{"formula": "Ni1 Ta2 Zn3", "sg": "P63/mmc", "xc": "r2SCAN", "Zn quadrupolar coupling constant CQ (absolute value) [MHz]": 9.75, "frequency of the uppermost Zn NQR line [MHz]": 2.80}
{"formula": "Ge1 Mn7 N2", "sg": "P4/mmm", "xc": "r2SCAN", "N quadrupolar coupling constant CQ (absolute value) [MHz]": 0.157, "frequency of the uppermost N NQR line [MHz]": 0.118}
{"formula": "La1 Pd1 Sr1", "sg": "Cmcm", "xc": "r²SCAN+rVV10", "La quadrupolar coupling constant CQ (absolute value) [MHz]": 41.7, "frequency of the uppermost La NQR line [MHz]": 8.93, "Pd-site Vzz [×10²¹ V/m²]": -8.77, "ηQ(Pd)": 0.72, "Pd quadrupolar coupling constant CQ (absolute value) [MHz]": 140, "frequency of the uppermost Pd NQR line [MHz]": 38.8}
{"formula": "Ba2GeBiAs", "sg": "P21/m", "xc": "r²SCAN+rVV10", "Bi quadrupolar coupling constant CQ (absolute value) [MHz]": 636, "frequency of the uppermost Bi NQR line [MHz]": 96.9, "As-site Vzz [×10²¹ V/m²]": 16.3, "ηQ(As)": 0.24, "As quadrupolar coupling constant CQ (absolute value) [MHz]": 123, "frequency of the uppermost As NQR line [MHz]": 61.9}
{"formula": "La2 N1 Ni1 Pt1", "sg": "P4/mmm", "xc": "r2SCAN", "Ni quadrupolar coupling constant CQ (absolute value) [MHz]": 19.7, "frequency of the uppermost Ni NQR line [MHz]": 9.83, "N-site Vzz [×10²¹ V/m²]": 1.75, "ηQ(N)": 0.00, "N quadrupolar coupling constant CQ (absolute value) [MHz]": 0.866, "frequency of the uppermost N NQR line [MHz]": 0.649}
{"formula": "Cu1 O6 Ru1 Sr2", "sg": "I4/m", "xc": "r²SCAN+U", "Cu quadrupolar coupling constant CQ (absolute value) [MHz]": 94.6, "frequency of the uppermost Cu NQR line [MHz]": 47.3, "Ru-site Vzz [×10²¹ V/m²]": -5.94, "ηQ(Ru)": 0.00, "Ru quadrupolar coupling constant CQ (absolute value) [MHz]": 66.0, "frequency of the uppermost Ru NQR line [MHz]": 19.8}
{"formula": "Br6 Cs1 Ir1 Ni1", "sg": "P312", "xc": "r²SCAN+U+rVV10", "Ni quadrupolar coupling constant CQ (absolute value) [MHz]": 2.40, "frequency of the uppermost Ni NQR line [MHz]": 1.20, "Br-site Vzz [×10²¹ V/m²]": 34.4, "ηQ(Br)": 0.88, "Br quadrupolar coupling constant CQ (absolute value) [MHz]": 257, "frequency of the uppermost Br NQR line [MHz]": 144}
{"formula": "Bi2 Na1 Rb2 Sc1", "sg": "Ibam", "xc": "r²SCAN+rVV10", "Na quadrupolar coupling constant CQ (absolute value) [MHz]": 1.91, "frequency of the uppermost Na NQR line [MHz]": 1.07, "Sc-site Vzz [×10²¹ V/m²]": -1.88, "ηQ(Sc)": 0.26, "Sc quadrupolar coupling constant CQ (absolute value) [MHz]": 10.0, "frequency of the uppermost Sc NQR line [MHz]": 2.13}
{"formula": "dicalcium ruthenate", "sg": "Pbca", "xc": "r2SCAN", "Ru quadrupolar coupling constant CQ (absolute value) [MHz]": 106, "frequency of the uppermost Ru NQR line [MHz]": 31.7}
{"formula": "magnesium nitride chloride", "sg": "R-3m", "xc": "r2SCAN", "N quadrupolar coupling constant CQ (absolute value) [MHz]": 0.476, "frequency of the uppermost N NQR line [MHz]": 0.357, "Cl-site Vzz [×10²¹ V/m²]": 5.80, "ηQ(Cl)": 0.00, "Cl quadrupolar coupling constant CQ (absolute value) [MHz]": 11.5, "frequency of the uppermost Cl NQR line [MHz]": 5.73}
{"formula": "C13H13NO2S", "sg": "P-1", "xc": "r²SCAN+rVV10", "S quadrupolar coupling constant CQ (absolute value) [MHz]": 30.5, "frequency of the uppermost S NQR line [MHz]": 17.4}
{"formula": "Ca1 Cu2 Hf1", "sg": "P4/mmm", "xc": "r2SCAN", "Hf quadrupolar coupling constant CQ (absolute value) [MHz]": 1255, "frequency of the uppermost Hf NQR line [MHz]": 269, "Cu-site Vzz [×10²¹ V/m²]": -1.96, "ηQ(Cu)": 0.00, "Cu quadrupolar coupling constant CQ (absolute value) [MHz]": 10.4, "frequency of the uppermost Cu NQR line [MHz]": 5.22}
{"formula": "Br6 Mo1 Rb1 Tl1", "sg": "P-31c", "xc": "r²SCAN+U+rVV10", "Br quadrupolar coupling constant CQ (absolute value) [MHz]": 168, "frequency of the uppermost Br NQR line [MHz]": 90.7}
{"formula": "Al1 Au1 Ga2 La1", "sg": "Imm2", "xc": "r2SCAN", "Al quadrupolar coupling constant CQ (absolute value) [MHz]": 9.30, "frequency of the uppermost Al NQR line [MHz]": 2.59}
{"formula": "ZrTi2Ru", "sg": "P4/mmm", "xc": "r2SCAN", "Ti quadrupolar coupling constant CQ (absolute value) [MHz]": 5.39, "frequency of the uppermost Ti NQR line [MHz]": 1.16, "Ru-site Vzz [×10²¹ V/m²]": -0.20, "ηQ(Ru)": 0.00, "Ru quadrupolar coupling constant CQ (absolute value) [MHz]": 2.19, "frequency of the uppermost Ru NQR line [MHz]": 0.656}
{"formula": "Bi1 In2 Mn1 S6", "sg": "P-1", "xc": "r2SCAN", "Mn quadrupolar coupling constant CQ (absolute value) [MHz]": 9.65, "frequency of the uppermost Mn NQR line [MHz]": 2.80}